Within PBEsol, substitutional Mn (Pt site) at the 1/2⟨110⟩ dislocation of 60° character in Pt (space group Fm-3m) (slip vector 1/2⟨110⟩ on (111), line sense along ⟨110⟩, one defect per 8.3 Å of dislocation length) is found to have a distance from Mn to its nearest atom (in the bulk) of 2.73 Å, a Löwdin charge of Mn (in the bulk) of 0.57 e and a Hirshfeld moment of Mn (in the bulk) of 3.53 μB.